Simulation summary

Within r2SCAN+rVV10, polar orthorhombic (Pca21) Hf0.5Zr0.5O2 with Sn on 6.25% of the cation sites ((111) film, 0% biaxial strain, one Hf15Zr15Sn2O64 SQS) is found to have a mean polar displacement of the anions from their fluorite sites of 0.280 Å.